Q: What does DFT-HSE06 give for AcCuO2 (actinium copper oxide) (R-3m, rhombohedral)?
A: The calculated band gap is 3.9 eV.

Q: What does DFT-r2SCAN give for SrSc3As3 (C2/m)?
A: The calculated band gap is 0.0 eV.

Q: What does DFT-r2SCAN give for AlZr3N5 (Amm2)?
A: The calculated band gap is 0.0 eV.

Task: estimate the DFT-HSE06 result for manganese orthogermanate (I-42d, tetragonal).
Answer: calculated band gap 3.2 eV

Q: What does r2SCAN+U+rVV10 give for CuFeRh2O5 (P-6m2)?
A: The calculated band gap is 0.8 eV.

Q: What does DD-r2SCANH with spin-orbit coupling give for CaZr(BO3)2 (R-3)?
A: The calculated band gap is 8.0 eV.

Q: What does DFT-HSE06 give for Cs2Au2Sn intermetallic (Fdd2, orthorhombic)?
A: The calculated band gap is 0.8 eV.

Task: estimate the DFT-HSE06 result for zinc-blende beryllium sulfide.
Answer: calculated band gap 4.1 eV
Measurements on it find a band gap of 5.5 eV.

Q: What does DFT-HSE06 give for CsSrI3 (Cmcm)?
A: The calculated band gap is 4.8 eV.

Task: estimate the DFT-HSE06 result for LiNiCr4S8 (F-43m).
Answer: calculated band gap 0.0 eV

Task: estimate the r2SCAN+rVV10 result for Zn4As2Se (P-4, tetragonal).
Answer: calculated band gap 0.9 eV

Task: estimate the DFT-HSE06 result for distrontium germanide (Fm-3m, cubic).
Answer: calculated band gap 0.8 eV